Computed values

gaseous V(SMe)4, name: tetrakis(methanethiolato)vanadium by B2GP-PLYP-D3(BJ)//ωB97X-D3(BJ) (remark: not checked against measurements) -> vertical electron affinity 1.18 eV, adiabatic electron affinity 1.72 eV
gaseous ZrFCl, name: chlorofluorozirconium by r2SCAN-D4//ωB97X-D3(BJ) (remark: not checked against measurements; this method's vertical and adiabatic electronic energies are in an impossible order, so at least one is poor) -> vertical electron affinity 1.06 eV
gaseous TiCl3(O2CH), name: trichloro(formato)titanium by CCSD(T)//ωB97X-D3(BJ) (remark: not checked against measurements; a large triples correction) -> vertical electron affinity 2.22 eV, adiabatic electron affinity 2.70 eV, anion vertical detachment energy 3.17 eV
gaseous Co(acac)(CO), name: (acetylacetonato)(carbonyl)cobalt by PBE0-D3(BJ)//ωB97X-D3(BJ) (remark: not checked against measurements; the double hybrid and the other functionals disagree) -> vertical electron affinity 0.38 eV, adiabatic electron affinity 0.62 eV
gaseous Cu(OH)(iPr-amd), name: (N,N'-diisopropylacetamidinato)(hydroxo)copper by ωB97M-V//ωB97X-D3(BJ) (remark: not checked against measurements; the double hybrid and the other functionals disagree) -> vertical electron affinity 0.95 eV, adiabatic electron affinity (the anion is rearranged) 2.28 eV